transition-state theory on r2SCAN+rVV10 run on (0001) surface of β-Si3N4 covered with 6.0 F/nm² and 6.0 NH/nm², ligand transfer F* + SiCl2(CH3)2 → Cl* + SiFCl(CH3)2, which hands Cl to a top Si atom (originally bonded to 3 N and 1 F), 1.50 nm^2 surface supercell (remark: this method missed its lab check on barriers) finished: common logarithm of the reaction frequency per free site in s⁻¹ at 150 °C, gas supplied at 1 Torr = -22.2, common logarithm of the reaction frequency per free site in s⁻¹ at 250 °C, gas supplied at 1 Torr = -18.0, common logarithm of the reaction frequency per free site in s⁻¹ at 350 °C, gas supplied at 1 Torr = -15.1, log10 of the rate constant (s⁻¹) from the adsorbed state at 150 °C = -14.9, log10 of the rate constant (s⁻¹) from the adsorbed state at 250 °C = -9.9, log10 of the rate constant (s⁻¹) from the adsorbed state at 350 °C = -6.5
RPBE//r2SCAN+rVV10 run on otherwise adsorbate-free GaSb(110) surface, reaction C2H5* → C2H5(g) (desorption of a radical) at a surface Ga atom, adjacent to a bare antimony site, in-plane cell area 1.58 nm² (remark: not checked against measurements) finished: ΔE_des = 0.96 eV
DD-RSH-CAM run on rutile germanium dioxide in No. 136, Pd substitutional on Ge (PdGe) (remark: less sure for a partly filled d or f shell; the host's gap may be too wide) finished: acceptor ionization energy (0/−) = 3.49 eV, transition level ε(0/−) measured down from the CBM = 1.71 eV, transition level ε(−/2−) measured from the VBM = 4.31 eV, transition level ε(−/2−) measured down from the CBM = 0.88 eV
rev-vdW-DF2 run on OH-terminated α-cristobalite SiO2(101) with 4.9 single Si-OH groups per nm², band of the O-H stretch of weakly hydrogen-bonded OH bonded to Si (2 modes per cell) at the reacting site after the step In-O-H* + HfCl4 → In-O-HfCl3* + HCl (earlier: InMe3 binds at O-H and loses Me as CH4, then H2O replaces the grafted group's Me with OH, releasing CH4 (twice)), supercell cross-section 1.6 nm² (remark: such values missed their lab check in r2SCAN+rVV10; the product may have lower forms) finished: intensity-weighted band centre (harmonic) = 3582 cm^-1
RPBE + transition-state theory with a kT/h prefactor run on near-interface Si dangling bond with three O back-bonds at SiO2/Si(110), 4.3 Å into the amorphous SiO2 from interface 2, total charge 0, reaction: Si-H + HF → Si-F + H2 (remark: one path at one site in one model; the reactants have a lower arrangement; not checked against measurements) finished: log10(k_f/s⁻¹) with zero-point energy correction at 125 °C = -0.5, log10(k_f/s⁻¹) with zero-point energy correction at 400 °C = 5.2
r2SCAN on r2SCAN+rVV10 geometries run on GeS2 in non-crystalline form, reaction Ge-S + H2S → Ge-SH + H-S of one molecule with one Ge-S bond, one bond selected for low E_TS, r = 2.15 Å, CN(attacked Ge) = 3 S, CN(leaving S) = 2 Ge, θ(Ge–S–Ge) = 105° (remark: the same calculation in r2SCAN+rVV10 missed its lab check on reaction energies; a learned potential made the glass; the attacked bond doesn't fully break) finished: net reaction energy E_rxn (reference: molecule in vacuum and empty glass matrix, negative values favorable) = -0.63 eV
r2SCAN+rVV10 run on SiH3(NMe2) adsorbed on a free monolayer of MoSe2, coverage 0.66 per nm², intact finished: Bader charge on the adsorbate (net, positive for electron loss) = 0.00 e, vacuum-level change caused by the adsorbate = -0.14 eV
DFT (r2SCAN) run on monoclinic HfO2 in P21/c, F on O's site next to S on O's site, in its lowest form at each charge (remark: the pair may not be bound; not checked against measurements) finished: algebraically smallest eigenvalue of P_ij, the elastic dipole tensor, in the +3 charge state with E_F at the valence-band edge (positive if the crystal expands) = 5.0 eV, elastic dipole tensor, middle principal component, q = +3, E_F at VBM, positive if the defect expands the lattice = 13.7 eV, largest eigenvalue of the defect force-dipole tensor at charge +3, with the Fermi level at the valence band edge (positive when the defect expands the lattice) = 21.3 eV
DFT (PBEsol) run on Cl on O's site in a stack of amorphous Ta2O5 between TiN(001) electrodes with 5.2 more O per nm², 2.2 Å from the electrode's outer plane at interface 1, at a site bonded to 1 Ta + 1 Ti, 8.6×10¹³ per cm² (remark: one site in one model) finished: defect-induced gain in Bader electrons of the electrode = 0.37, charge state of the Cl atom by Bader charge partitioning = -0.58 e
DFT (r2SCAN) run on a-In–Ga–Zn–O with cation ratio In:Ga:Zn = 3:1:1, O atom (bonded to 3 In and 1 Zn; 3.89 Å from the defect) at interstitial H (charge -1; as H on metal; nearest metals Zn at 1.7 Å, In at 1.8 Å, Zn at 2.8 Å, Ga at 3.1 Å and In at 3.2 Å) (remark: not checked against measurements; a learned potential made the glass; usually not the lowest form at this charge; without the cell's charged background, about 0.2 eV higher per unit of positive charge; with the core hole its sign may differ) finished: O 1s binding energy shift without final-state effects, relative to the O average in the defect-free film = -0.24 eV, O 1s binding energy shift in the initial-state approximation, relative to the same atom without the defect = -0.13 eV
HSE06 on r2SCAN geometries run on gallium zinc oxide (amorphous, 2 Ga per 1 Zn), O atom (bonded to 2 Ga and 1 Zn at 1.86 to 1.98 Å), quenched sample no. 7, free of defects (remark: such values missed their lab check; a learned potential made the glass) finished: C_Q(¹⁷O) = 7.06 MHz
rev-vdW-DF2 run on bare Rh(111), ordered monolayer of the phosphonic acid C18H39O3P (R-PO(OH)2 → RPO3* + H2, R = octadecyl), 4.6 molecules per nm², 2 per cell (remark: this kind of calculation missed its lab check) finished: monolayer height, measured from the uncoated surface's highest atom to the molecules' highest atom with H omitted = 20.7 Å
r2SCAN on HSE06 geometries run on h-boron nitride in No. 194, Be-B pair (BeB–BN), at the measured lattice, charge 0, spin 1/2, about Cs symmetry, nucleus: N with 3 B at 1.44 to 1.45 Å, 3.33 Å from the atom with the most spin, mean of 2 alike (remark: in a test radical the isotropic part was over 25% off the all-electron value) finished: isotropic hyperfine parameter A_iso of ¹⁴N = 2.93 MHz, dipolar hyperfine coupling T of ¹⁴N (A∥ = A_iso + 2T) = 0.90 MHz
DD-PBE0 on HSE06 geometries run on wurtzite gallium nitride, Ga-B pair (Ga_i–B_Ga), charge 0, spin 1/2, about Cs symmetry, nucleus: N with 1 B at 1.32 Å and 2 Ga at 1.88 Å, with the most spin finished: isotropic hyperfine parameter A_iso of ¹⁴N = 13.4 MHz, dipolar hyperfine coupling T of ¹⁴N (A∥ = A_iso + 2T) = 17.1 MHz, ∫(ρ↑ − ρ↓) dV over the atom's Voronoi cell = 0.314 electrons
PBEsol on r2SCAN geometries run on ZrB2 (zirconium diboride) in No. 191, Mg substitutional on Zr (MgZr), chemical potentials bounded by the elemental phases or spontaneous vacancy formation, competing compounds not considered (remark: not checked against measurements; may not be converged with the cell's size) finished: Mg impurity formation energy in the Zr-rich limit, referenced to bulk Mg = 2.95 eV, Mg impurity formation energy in the B-rich limit, referenced to bulk Mg = -0.29 eV
DFT (r2SCAN) run on indium gallium oxide (amorphous, 1 In per 1 Ga), O atom (bonded to 2 In and 1 Ga; 3.24 Å from the defect) (the higher in shift of 2 such) at an O vacancy (charge +2; the missing O was bonded to 1 In and 2 Ga; nearest metals In at 2.4 Å, Ga at 2.9 Å, In at 3.3 Å, Ga at 3.4 Å and Ga at 3.5 Å) (remark: not checked against measurements; a learned potential made the glass; includes a lasting rearrangement of the glass; without the cell's charged background, about 0.2 eV higher per unit of positive charge; with the core hole its sign may differ) finished: O 1s binding energy shift without final-state effects, relative to the O average in the defect-free film = 0.23 eV, O 1s binding energy shift in the initial-state approximation, relative to the same atom without the defect = 0.14 eV
CCSD(T) with measured sublimation enthalpies run on reaction 2 MoOCl4(g) + 3 SiH4(g) → Mo(s) + MoO2Cl2(g) + 3 SiCl2(g) + 6 H2(g) finished: enthalpy of reaction at 298 K = -1.17 eV
ωB97M-V/SMD//B3LYP-D4 run on HCl-assisted H2O2 oxidation of the Si-Si bond of the Si model cluster Si(SiH3)2F-SiH3 in aqueous solution, one-step oxidation mechanism, with 3 additional explicit waters, etchant as a preformed complex at 1 M (remark: this method missed its lab check; the change with temperature is unreliable) finished: largest free energy barrier at 80 °C measured from the reactants or any preceding minimum = 114.1 kJ mol⁻¹, log10 of the Eyring rate constant per bond (s⁻¹) at 80 °C and 1 M preassociated etchant = -4.0
DD-PBE0 on HSE06 geometries run on diamond (carbon), B-Al pair (BC–AlC), charge -1, spin 1/2, about C3v symmetry, nucleus: B with 3 C at 1.54 Å and 1 Al at 1.86 Å, part of the defect and with the most spin finished: ¹¹B isotropic HFCC = 34.0 MHz, A_dip(¹¹B) (A∥ = A_iso + 2A_dip) = 41.9 MHz, ¹¹B nuclear quadrupole coupling eQV_zz/h = 1.18 MHz, ∫(ρ↑ − ρ↓) dV over the atom's Voronoi cell = 0.455 electrons
DFT (r2SCAN) run on gallium zinc oxide (amorphous, 1 Ga per 1 Zn), Ga atom (bonded to 4 O at 1.80 to 1.89 Å), quenched sample no. 6, free of defects (remark: such values missed their lab check; a learned potential made the glass) finished: C_Q (e²qQ/h) of ⁷¹Ga = 9.1 MHz, electric-field-gradient (EFG) asymmetry η = 0.32
HSE06 on r2SCAN geometries run on amorphous In-Ga-Zn oxide (In:Ga:Zn = 2:1:3), O atom (neighbours Zn at 2.06 Å (which has 4 O), In at 2.20 Å (5 O), In at 2.24 Å (5 O), In at 2.53 Å (6 O), In at 2.54 Å (6 O); 2.89 Å from the defect) at an O vacancy with one H 2.1 Å away (charge 0; as H on metal; the missing O was bonded to 2 In, 1 Ga and 1 Zn; the metals nearest to the vacant site are In at 1.7 Å, In at 1.8 Å, Ga at 2.5 Å, Zn at 2.6 Å and Zn at 3.2 Å) (remark: not checked against measurements; a learned potential made the glass; this form is never the stable one in HSE06) finished: ¹⁷O isotropic hyperfine coupling constant = -30.6 MHz, smallest-magnitude principal value of the ¹⁷O hyperfine tensor = -20.2 MHz, ¹⁷O HFC tensor principal value of intermediate magnitude = -20.3 MHz, ¹⁷O hyperfine principal value (largest in magnitude) = -51.3 MHz
ωB97M-V/SMD//B3LYP-D4 run on first transition state in the aqueous cleavage of the Si-C bond of Si(OH)3-C6H5 (a cluster model of a low-k film, as made or after a plasma) by HF, 3 further explicit waters, etchant at 1 mol/L, direct path with no adduct; at this point: H transfer finished: Wiberg index of the scissile Si–C bond to the leaving group = 0.53, charge of the central Si in Knizia's intrinsic atomic orbital scheme = 1.88 e, IAO charge q(C) of the leaving atom = -0.55 e
DFT (PBEsol) run on OH-terminated amorphous InGaZnO4 (6.9 OH nm⁻²), band of the O-H stretch of OH bonded to Ga and In (one mode per cell) at the reacting site before the step O-H* + ZnEt2 → O-ZnEt* + C2H6, supercell cross-section 1.2 nm² (remark: not checked against measurements; one small patch, and a learned potential made the glass; rough, from few k-points) finished: sum of the two in-plane components of the infrared intensity per cell = 16 km/mol
DFT (r2SCAN) run on HfZrO4 (HZO) in No. 7, La-Al pair (LaHf–AlZr), polar orthorhombic phase, Hf and Zr in alternate (001) planes, charge -2, atom: O with 1 Al at 1.81 Å, 1 Zr at 2.06 Å and 1 La at 2.41 Å, 1.8 Å from the defect finished: ground-state partial charge on oxygen from Bader analysis = -1.44 e, Bader charge difference Δq of O (defective minus pristine crystal) = -0.12 e